Computed values

* RbLi4NbO5 in P-1: DFT-r2SCAN magnetization M 0.00 μ_B/atom
* AgAuSe<sub>3</sub> in P2<sub>1</sub>/m: r2SCAN+rVV10 mass per unit volume 7.30 g cm⁻³, ΔE vs. competing phases 112 meV per atom, cohesive energy (E<sub>coh</sub>) 3.01 eV/atom, DOS at the Fermi level 0.37 per eV per atom
* Pb<sub>2</sub>CrI<sub>6</sub> in P-1: r2SCAN+rVV10 computed band gap 1.00 eV
* AuPS<sub>4</sub> in C2/m: an optimally tuned hybrid (PBE-based) tuned percentage of short-range HF exchange 31.6 %, second central moment of the Wannier function used in the tuning procedure 1.79 Å²
* Li<sub>2</sub>MgSnS<sub>4</sub> in P2/m: DFT-r2SCAN formation energy from the elements -1.19 eV/atom
* CsInHfF<sub>6</sub> in P3m1: DFT-HSE06 magnetization M 0.00 μ_B/atom
* Na<sub>5</sub>Fe<sub>3</sub>O<sub>8</sub> in P-1: r2SCAN+U formation energy from the elements -1.64 eV/atom
* trigonal Li<sub>2</sub>ZrF<sub>6</sub>: DFT-r2SCAN formation energy from the elements -3.69 eV/atom